Simulation summary

At the GGA-PBEsol level, the (110) surface of intermetallic Ni2Al5 (space group C2/m) (d_slab = 10.6 Å) shows a surface energy of 1.52 J m-2.
At the revPBE level, the (100) surface of Ru2Sb2TeS (space group P21) (d_slab = 11.9 Å) (remark: doubtful: it includes the strain energy of another functional's geometry) shows a surface energy of 0.81 J m-2.
At the WC level, the (0001) surface of α-Hf (d_slab = 22.7 Å) (remark: doubtful: it includes the strain energy of another functional's geometry) shows a surface energy of 1.84 J m-2.
According to PET-OMat-S (machine-learned potential), the (001) surface of intermetallic MnFe2 (space group Fmmm) (d_slab = 18.1 Å) has a surface energy of 2.49 J m-2.
According to GGA-PBEsol, the (001) surface of niobium tungsten titanium oxide NbWTi2O8 (space group Immm) (d_slab = 6.8 Å) has a surface energy of 0.80 J m-2.
According to GGA-PBEsol, the (11-20) surface of Ag2GaSn (space group P-6m2) (6.5 Å film) (remark: doubtful: it includes the strain energy of another functional's geometry) has a surface energy of 0.60 J m-2.
At the r²SCAN level, the (110) surface of intermetallic Ru2PtNi2Al5 (space group P4/mmm) (d_slab = 4.3 Å) shows a surface energy of 1.96 J m-2.
According to GGA-PBEsol, the (001) surface of scandium zirconium carbide ScZr2C3 (space group I4/mmm) (d_slab = 6.9 Å) (remark: doubtful: it includes the strain energy of another functional's geometry) has a surface energy of 1.81 J m-2.
At the LDA level, the (010) surface of intermetallic LaAu (space group Cmcm) (d_slab = 22.7 Å) (remark: doubtful: it includes the strain energy of another functional's geometry) shows a surface energy of 0.88 J m-2.
According to SevenNet-0 (machine-learned potential), the (11-20) surface of NiAs-type CrSb (d_slab = 3.9 Å) has a surface energy of 0.70 J m-2.
At the GGA-PBEsol level, the (010) surface of aluminum indium nitride Al3InN4 (space group Cm) (d_slab = 6.4 Å) shows a surface energy of 1.93 J m-2.
According to GGA-PBEsol, the (010) surface of magnesium cadmium zinc oxide MgCdZnO3 (space group Cm) (d_slab = 5.0 Å) has a surface energy of 1.08 J m-2.
According to PET-OMAD-S (machine-learned potential), the (111) surface of L12 Au3Ni (d_slab = 9.2 Å) has a surface energy of 1.16 J m-2.
According to GGA-PBEsol, the (110) surface of scandium cobalt telluride ScCoTe (space group F-43m) (d_slab = 8.4 Å) has a surface energy of 1.39 J m-2.
At the GGA-PBEsol level, the (110) surface of intermetallic FeAl (space group Pm-3m) (d_slab = 8.0 Å) shows a surface energy of 2.27 J m-2.
According to EAM (force field), the (10-10) surface of L11 NiCu (space group R-3m) (d_slab = 5.0 Å) has a surface energy of 2.83 J m-2.